Computed values

When Pt3NiSi4 (Pm, no. 6) (+3% biaxial strain in the (100) plane) is calculated with PBE, the maximum first-shell bond length around nickel is 3.014 angstrom and the lattice strain perpendicular to the (100) planes is -2.436 %.
When Ni5Fe3 (Pmm2, no. 25) (+0.5% biaxial strain in the (001) plane) is calculated with PBE, the maximum first-shell bond length around nickel is 2.577 angstrom and the lattice strain perpendicular to the (001) planes is -0.379 %.
When FeNiBi2 (Cmmm) (+1.2% uniaxial strain along [100]) is calculated with PBEsol, the maximum first-shell bond length around nickel is 2.789 angstrom and the strain averaged over the two transverse directions is -0.427 %.
When NiPdPt2Si4 (Pm, no. 6) (-1% uniaxial strain along [001]) is calculated with PBE, the maximum first-shell bond length around nickel is 2.857 angstrom and the strain averaged over the two transverse directions is 0.348 %.